[r2SCAN+U] Gd5V2O12 (100) in C2, 2 Gd termination above 4 O: outer atoms move out from slab middle (Gd) = -0.25 Å
[r2SCAN] CaSi(PO4)2 (11-2) in C2/m, O termination above O: outer atoms move out from slab middle (O) = -0.18 Å
[r2SCAN] FeSi-type ZrSb (100), ZrSb termination above ZrSb: outer atoms move out from slab middle (Sb) = 0.28 Å, outer atoms move out from slab middle (Zr) = -0.23 Å
[r2SCAN] NiGe2 (001) in Cmce, a half-occupied layer of Ge termination above Ge: outer atoms move out from slab middle (Ge) = -0.30 Å
[r2SCAN] SrSn(PO4)2 (20-1) in C2/c, a half-occupied layer of Sr termination above O: outer atoms move out from slab middle (Sr) = -0.75 Å
[r2SCAN] Ti2AlC MAX phase in P63/mmc, (10-10) surface, ending in Ti2Al over 2 C: outer atoms move out from slab middle (Ti) = -0.20 Å, outer atoms move out from slab middle (Al) = -0.39 Å
[r2SCAN] In3AlP4 (100) in P-43m, a half-occupied layer of In termination above 2 P: outer atoms move out from slab middle (In) = -1.11 Å
[r2SCAN] ZrMn6Ge6 in P6/mmm, (10-11) surface, ending in 2 Ge over 3 Mn: outer atoms move out from slab middle (Ge) = -0.02 Å